Calculated properties

Formula & Case & Theory & Remark & Result \\
\hline
beta-Si3N4 & defect pair of substitutional C on the Si site and a vacant N site (C_{Si}–Va_{N}), 3-coordinate N site, mean N–Si bond length 1.73 Å, spin-only moments 0 μB (charge +3) and 1 μB (charge +2) & HSE06 & one charge is never the lowest (negative U); such energies were too low in their lab check & vertical emission energy if radiative (electron capture at charge +3) 2.60 eV; vertical photoionization energy (hole release from charge +3) 3.16 eV \\
W on Ga's site with added H near the interface of amorphous Al2O3 on β-Ga2O3(-201) & 0.3 Å into β-Ga2O3 from interface 1 & HSE06 & one site in one model; not checked against measurements & transition level above valence band of β-Ga2O3 (+1/0) 3.84 eV \\